Relaxed structures from a DFT study of SiH2I adsorbed on Si-terminated NiSi2(111) precovered with 7.8 CO per nm²

They can include metastable forms and reference structures, such as a clean host or a free molecule. Learned potentials proposed many of the starting structures, and made any amorphous part.

A slab (C9H2INi36O9Si73), relaxed in rev-vdW-DF2 with the first 54 atoms held:
130
Lattice="11.5344 0 0 -5.7672 9.9891 0 0 0 27.5" pbc="T T F"
Si 0 2.22 6
Si 3.845 2.22 6
Si 7.69 2.22 6
Si -1.922 5.55 6
Si 1.922 5.55 6
Si 5.767 5.55 6
Si -3.845 8.879 6
Si 0 8.879 6
Si 3.845 8.879 6
Ni 1.922 1.11 6.785
Ni 5.767 1.11 6.785
Ni 9.612 1.11 6.785
Ni 0 4.44 6.785
Ni 3.845 4.44 6.785
Ni 7.69 4.44 6.785
Ni -1.922 7.769 6.785
Ni 1.922 7.769 6.785
Ni 5.767 7.769 6.785
Si 0 0 7.57
Si 3.845 0 7.57
Si 7.69 0 7.57
Si -1.922 3.33 7.57
Si 1.922 3.33 7.57
Si 5.767 3.33 7.57
Si -3.845 6.659 7.57
Si 0 6.659 7.57
Si 3.845 6.659 7.57
Si 1.922 1.11 9.139
Si 5.767 1.11 9.139
Si 9.612 1.11 9.139
Si 0 4.44 9.139
Si 3.845 4.44 9.139
Si 7.69 4.44 9.139
Si -1.922 7.769 9.139
Si 1.922 7.769 9.139
Si 5.767 7.769 9.139
Ni 0 0 9.924
Ni 3.845 0 9.924
Ni 7.69 0 9.924
Ni -1.922 3.33 9.924
Ni 1.922 3.33 9.924
Ni 5.767 3.33 9.924
Ni -3.845 6.659 9.924
Ni 0 6.659 9.924
Ni 3.845 6.659 9.924
Si 0 2.22 10.709
Si 3.845 2.22 10.709
Si 7.69 2.22 10.709
Si -1.922 5.55 10.709
Si 1.922 5.55 10.709
Si 5.767 5.55 10.709
Si -3.845 8.879 10.709
Si 0 8.879 10.709
Si 3.845 8.879 10.709
Si -1.903 3.319 12.293
Si 1.948 3.303 12.283
Si 5.795 3.321 12.283
Si -3.824 6.64 12.282
Si 0.015 6.636 12.275
Si 3.843 6.66 12.278
Si -5.731 9.981 12.283
Si -1.889 9.97 12.267
Si 1.95 9.988 12.275
Ni 5.76 5.553 13.013
Ni 0.024 8.866 13.029
Ni 0.021 2.209 13.05
Ni 3.897 2.183 13.067
Ni 7.702 2.198 13.11
Ni 1.923 5.518 13.055
Ni -1.898 5.551 13.11
Ni -3.787 8.853 13.066
Ni 3.873 8.895 13.055
Si 1.955 1.092 13.803
Si 3.845 4.416 13.797
Si 7.692 4.439 13.819
Si 1.952 7.753 13.778
Si 5.788 7.78 13.796
Si 5.798 1.078 13.911
Si 9.632 1.108 13.94
Si 0.012 4.425 13.94
Si -1.879 7.76 13.911
Si 5.701 5.588 15.33
Si 0.047 2.196 15.427
Si 3.938 2.212 15.43
Si 1.897 5.563 15.446
Si -3.792 8.804 15.429
Si 0.025 8.866 15.356
Si 3.822 8.896 15.446
Si 7.666 2.192 15.489
Si -1.911 5.587 15.489
Ni 1.981 1.077 16.08
Ni 3.831 4.419 16.092
Ni 7.642 4.468 16.1
Ni 1.953 7.753 16.058
Ni 5.778 7.79 16.09
Ni 5.808 1.048 16.363
Ni 9.673 1.136 16.352
Ni 0.006 4.378 16.352
Ni -1.849 7.77 16.364
Si 1.984 3.283 16.846
Si -5.693 9.96 16.845
Si 3.828 0.013 16.913
Si 9.559 3.36 16.862
Si 3.868 6.646 16.891
Si 5.738 3.53 16.955
Si 7.502 6.585 16.956
Si 0.141 7.124 17.303
Si 1.593 9.636 17.304
C 8.87 0.619 18.08
C 5.885 2.035 18.125
C 0.049 5.332 18.08
C -2.666 7.213 18.125
C 9.044 3.656 18.612
C 3.617 0.14 18.736
C 2.127 3.014 18.662
C 0.67 8.493 18.688
C -5.389 9.934 18.661
O 9.13 0.768 19.234
O 0.043 5.034 19.234
Si 3.807 6.677 19.225
O 6.059 1.777 19.271
O -2.358 7.197 19.272
O 8.761 3.818 19.715
O 2.155 2.842 19.803
H 2.638 5.934 19.778
H 3.852 8.059 19.783
O -5.219 9.966 19.802
O 3.53 0.193 19.884
O 0.777 8.43 19.873
I 5.845 5.51 20.026

A slab (C9H2INi36O9Si73), relaxed in rev-vdW-DF2 with the first 54 atoms held:
130
Lattice="11.5344 0 0 -5.7672 9.9891 0 0 0 27.5" pbc="T T F"
Si 0 2.22 6
Si 3.845 2.22 6
Si 7.69 2.22 6
Si -1.922 5.55 6
Si 1.922 5.55 6
Si 5.767 5.55 6
Si -3.845 8.879 6
Si 0 8.879 6
Si 3.845 8.879 6
Ni 1.922 1.11 6.785
Ni 5.767 1.11 6.785
Ni 9.612 1.11 6.785
Ni 0 4.44 6.785
Ni 3.845 4.44 6.785
Ni 7.69 4.44 6.785
Ni -1.922 7.769 6.785
Ni 1.922 7.769 6.785
Ni 5.767 7.769 6.785
Si 0 0 7.57
Si 3.845 0 7.57
Si 7.69 0 7.57
Si -1.922 3.33 7.57
Si 1.922 3.33 7.57
Si 5.767 3.33 7.57
Si -3.845 6.659 7.57
Si 0 6.659 7.57
Si 3.845 6.659 7.57
Si 1.922 1.11 9.139
Si 5.767 1.11 9.139
Si 9.612 1.11 9.139
Si 0 4.44 9.139
Si 3.845 4.44 9.139
Si 7.69 4.44 9.139
Si -1.922 7.769 9.139
Si 1.922 7.769 9.139
Si 5.767 7.769 9.139
Ni 0 0 9.924
Ni 3.845 0 9.924
Ni 7.69 0 9.924
Ni -1.922 3.33 9.924
Ni 1.922 3.33 9.924
Ni 5.767 3.33 9.924
Ni -3.845 6.659 9.924
Ni 0 6.659 9.924
Ni 3.845 6.659 9.924
Si 0 2.22 10.709
Si 3.845 2.22 10.709
Si 7.69 2.22 10.709
Si -1.922 5.55 10.709
Si 1.922 5.55 10.709
Si 5.767 5.55 10.709
Si -3.845 8.879 10.709
Si 0 8.879 10.709
Si 3.845 8.879 10.709
Si -1.904 3.315 12.278
Si 1.943 3.312 12.277
Si 5.774 3.329 12.278
Si -3.818 6.639 12.288
Si 0.034 6.637 12.265
Si 3.866 6.65 12.273
Si -5.751 9.968 12.302
Si -1.888 9.957 12.297
Si 1.956 9.972 12.28
Ni 7.69 2.221 13.018
Ni 1.94 5.533 13.028
Ni -3.822 8.852 13.048
Ni 0.016 2.224 13.087
Ni 3.863 2.2 13.052
Ni -1.872 5.526 13.076
Ni 5.78 5.55 13.072
Ni 0.063 8.837 13.075
Ni 3.859 8.847 13.114
Si 1.938 1.089 13.826
Si 5.78 1.077 13.8
Si 9.615 1.097 13.817
Si 3.858 4.426 13.834
Si 7.705 4.447 13.805
Si -1.881 7.751 13.818
Si 0.044 4.433 13.917
Si 1.962 7.72 13.937
Si 5.786 7.755 13.937
Si 7.632 2.25 15.341
Si 3.87 2.198 15.43
Si -1.866 5.471 15.445
Si 1.943 5.525 15.385
Si -3.791 8.835 15.423
Si -0.02 2.239 15.46
Si 5.729 5.547 15.467
Si 0.115 8.844 15.456
Si 3.834 8.835 15.503
Ni 1.931 1.073 16.12
Ni 5.769 1.068 16.107
Ni 9.579 1.122 16.109
Ni 3.851 4.388 16.147
Ni 7.702 4.453 16.098
Ni -1.844 7.731 16.102
Ni 5.829 7.783 16.345
Ni 0.07 4.422 16.399
Ni 1.994 7.681 16.417
Si -0.002 0.04 16.844
Si -3.76 6.621 16.848
Si -1.891 9.958 16.832
Si 2.007 3.278 16.936
Si 5.803 3.294 16.912
Si 7.68 0.189 16.974
Si 9.436 3.241 16.957
Si 0.011 6.649 16.963
Si 3.525 6.264 17.346
C -0.785 3.945 18.144
C 5.035 7.28 18.084
C 2.075 8.694 18.146
C 11.218 0.385 18.624
C 2.01 2.716 18.691
C -3.452 6.643 18.66
C -1.991 9.847 18.657
C -0.271 6.901 18.768
C 2.72 5.65 19.015
Si 5.826 3.341 19.243
O 5.309 7.502 19.225
O -0.55 4.031 19.306
O 2.254 8.454 19.298
O 11.063 0.633 19.741
O 1.96 2.434 19.812
H 5.887 4.735 19.777
O -3.301 6.69 19.805
O -2.087 9.737 19.806
H 4.671 2.629 19.861
O -0.395 7.06 19.904
I 7.856 2.158 20.041
O 2.802 5.43 20.145

A slab (C9H2INi36O9Si73), relaxed in rev-vdW-DF2 with the first 54 atoms held:
130
Lattice="11.5344 0 0 -5.7672 9.9891 0 0 0 27.5" pbc="T T F"
Si 0 2.22 6
Si 3.845 2.22 6
Si 7.69 2.22 6
Si -1.922 5.55 6
Si 1.922 5.55 6
Si 5.767 5.55 6
Si -3.845 8.879 6
Si 0 8.879 6
Si 3.845 8.879 6
Ni 1.922 1.11 6.785
Ni 5.767 1.11 6.785
Ni 9.612 1.11 6.785
Ni 0 4.44 6.785
Ni 3.845 4.44 6.785
Ni 7.69 4.44 6.785
Ni -1.922 7.769 6.785
Ni 1.922 7.769 6.785
Ni 5.767 7.769 6.785
Si 0 0 7.57
Si 3.845 0 7.57
Si 7.69 0 7.57
Si -1.922 3.33 7.57
Si 1.922 3.33 7.57
Si 5.767 3.33 7.57
Si -3.845 6.659 7.57
Si 0 6.659 7.57
Si 3.845 6.659 7.57
Si 1.922 1.11 9.139
Si 5.767 1.11 9.139
Si 9.612 1.11 9.139
Si 0 4.44 9.139
Si 3.845 4.44 9.139
Si 7.69 4.44 9.139
Si -1.922 7.769 9.139
Si 1.922 7.769 9.139
Si 5.767 7.769 9.139
Ni 0 0 9.924
Ni 3.845 0 9.924
Ni 7.69 0 9.924
Ni -1.922 3.33 9.924
Ni 1.922 3.33 9.924
Ni 5.767 3.33 9.924
Ni -3.845 6.659 9.924
Ni 0 6.659 9.924
Ni 3.845 6.659 9.924
Si 0 2.22 10.709
Si 3.845 2.22 10.709
Si 7.69 2.22 10.709
Si -1.922 5.55 10.709
Si 1.922 5.55 10.709
Si 5.767 5.55 10.709
Si -3.845 8.879 10.709
Si 0 8.879 10.709
Si 3.845 8.879 10.709
Si -1.881 3.338 12.281
Si 1.955 3.3 12.272
Si 5.793 3.329 12.279
Si 0.039 6.636 12.267
Si 3.869 6.645 12.276
Si -3.792 6.667 12.292
Si -1.905 9.964 12.289
Si 1.917 9.978 12.281
Si 5.77 9.981 12.286
Ni 7.722 2.227 13.019
Ni 1.95 5.515 13.038
Ni 5.809 5.556 13.047
Ni 3.82 8.862 13.05
Ni 0.031 2.215 13.071
Ni 3.881 2.203 13.069
Ni -1.853 5.558 13.116
Ni 0.008 8.828 13.108
Ni -3.841 8.891 13.058
Si 5.808 1.086 13.791
Si 9.637 1.1 13.828
Si 3.891 4.432 13.799
Si 7.731 4.451 13.809
Si 5.764 7.777 13.825
Si 1.949 1.111 13.906
Si 0.062 4.401 13.919
Si 1.93 7.711 13.882
Si -1.945 7.78 13.932
Si 7.682 2.253 15.35
Si -0.002 2.155 15.445
Si 3.932 2.204 15.446
Si 2.027 5.486 15.403
Si 5.839 5.544 15.42
Si -3.897 8.893 15.444
Si 3.754 8.872 15.385
Si -1.783 5.491 15.459
Si 0.054 8.817 15.462
Ni 5.833 1.06 16.086
Ni 3.974 4.418 16.097
Ni 7.783 4.473 16.12
Ni 5.706 7.79 16.128
Ni 9.601 1.091 16.155
Ni 1.995 1.122 16.294
Ni 0.13 4.35 16.343
Ni 1.943 7.683 16.319
Ni -1.961 7.772 16.342
Si 3.922 0.026 16.862
Si 2.101 3.326 16.898
Si 5.869 3.294 16.916
Si 0.077 6.55 16.867
Si 3.914 6.597 16.918
Si 7.64 6.638 16.871
Si 7.717 0.14 16.98
Si 9.477 3.212 17.012
Si 5.351 9.762 17.233
C 1.157 0.668 18.012
C -0.689 3.927 18.139
C -1.177 7.191 18.131
C 1.818 8.632 18.139
C 7.221 7.04 18.617
C 4.268 0.203 18.67
C 2.368 3.526 18.725
C 3.878 6.496 18.754
C 4.545 9.279 18.912
O 1.432 0.822 19.165
Si 6.012 3.403 19.253
O -0.456 4.101 19.287
O -1.456 7.215 19.281
O 1.551 8.32 19.253
H 6.22 4.808 19.701
O 7.076 7.398 19.707
O 4.509 0.157 19.794
O 2.378 3.832 19.835
O 3.711 6.368 19.892
I 7.98 2.12 20.04
H 4.851 2.832 19.991
O 4.598 9.33 20.067

A slab (C9Ni36O9Si72), relaxed in rev-vdW-DF2 with the first 54 atoms held:
126
Lattice="11.5344 0 0 -5.7672 9.9891 0 0 0 27.5" pbc="T T F"
Si 0 2.22 6
Si 3.845 2.22 6
Si 7.69 2.22 6
Si -1.922 5.55 6
Si 1.922 5.55 6
Si 5.767 5.55 6
Si -3.845 8.879 6
Si 0 8.879 6
Si 3.845 8.879 6
Ni 1.922 1.11 6.785
Ni 5.767 1.11 6.785
Ni 9.612 1.11 6.785
Ni 0 4.44 6.785
Ni 3.845 4.44 6.785
Ni 7.69 4.44 6.785
Ni -1.922 7.769 6.785
Ni 1.922 7.769 6.785
Ni 5.767 7.769 6.785
Si 0 0 7.57
Si 3.845 0 7.57
Si 7.69 0 7.57
Si -1.922 3.33 7.57
Si 1.922 3.33 7.57
Si 5.767 3.33 7.57
Si -3.845 6.659 7.57
Si 0 6.659 7.57
Si 3.845 6.659 7.57
Si 1.922 1.11 9.139
Si 5.767 1.11 9.139
Si 9.612 1.11 9.139
Si 0 4.44 9.139
Si 3.845 4.44 9.139
Si 7.69 4.44 9.139
Si -1.922 7.769 9.139
Si 1.922 7.769 9.139
Si 5.767 7.769 9.139
Ni 0 0 9.924
Ni 3.845 0 9.924
Ni 7.69 0 9.924
Ni -1.922 3.33 9.924
Ni 1.922 3.33 9.924
Ni 5.767 3.33 9.924
Ni -3.845 6.659 9.924
Ni 0 6.659 9.924
Ni 3.845 6.659 9.924
Si 0 2.22 10.709
Si 3.845 2.22 10.709
Si 7.69 2.22 10.709
Si -1.922 5.55 10.709
Si 1.922 5.55 10.709
Si 5.767 5.55 10.709
Si -3.845 8.879 10.709
Si 0 8.879 10.709
Si 3.845 8.879 10.709
Si 7.721 0 12.274
Si -1.902 3.318 12.293
Si 1.949 3.3 12.277
Si 5.796 3.322 12.281
Si -3.825 6.638 12.281
Si 0.015 6.632 12.274
Si 3.841 6.66 12.269
Si -5.729 9.98 12.277
Si -1.885 9.967 12.271
Ni 5.755 5.555 13.015
Ni 0.033 8.86 13.033
Ni 0.019 2.208 13.052
Ni 3.9 2.185 13.07
Ni 7.707 2.2 13.119
Ni -1.898 5.544 13.119
Ni 1.923 5.512 13.056
Ni -3.788 8.848 13.07
Ni 3.877 8.895 13.055
Si 1.954 1.091 13.797
Si 3.844 4.417 13.81
Si 7.685 4.442 13.82
Si 1.965 7.743 13.786
Si 5.786 7.779 13.809
Si 5.8 1.072 13.905
Si 9.638 1.099 13.948
Si 0.02 4.422 13.949
Si -1.874 7.76 13.906
Si 5.682 5.596 15.33
Si 0.05 2.191 15.423
Si 3.938 2.205 15.43
Si 1.912 5.554 15.438
Si -3.787 8.805 15.43
Si 0.037 8.857 15.358
Si 3.834 8.881 15.437
Si 7.681 2.187 15.492
Si -1.901 5.574 15.492
Ni 1.988 1.072 16.075
Ni 3.829 4.411 16.125
Ni 7.644 4.465 16.096
Ni 1.977 7.735 16.07
Ni 5.783 7.793 16.124
Ni 5.818 1.04 16.354
Ni 9.68 1.133 16.365
Ni 0.008 4.368 16.366
Ni -1.839 7.763 16.355
Si 3.835 0.007 16.907
Si 1.979 3.27 16.852
Si 9.561 3.356 16.87
Si 5.751 3.476 16.891
Si 7.554 6.598 16.892
Si -5.686 9.966 16.851
Si 3.887 6.633 16.975
Si 0.15 7.101 17.283
Si 1.612 9.634 17.284
C 8.892 0.59 18.089
C 5.88 2.053 18.137
C 0.074 5.321 18.09
C -2.688 7.21 18.138
C 8.992 3.672 18.608
C 3.644 0.127 18.731
C 2.137 3.005 18.667
C 0.732 8.453 18.672
C -5.369 9.937 18.665
O 9.149 0.707 19.246
O 0.083 5.041 19.248
O 6.058 1.788 19.279
O -2.374 7.198 19.28
O 8.697 3.831 19.707
O 2.171 2.83 19.807
O 0.882 8.365 19.847
O -5.193 9.976 19.804
O 3.574 0.173 19.88
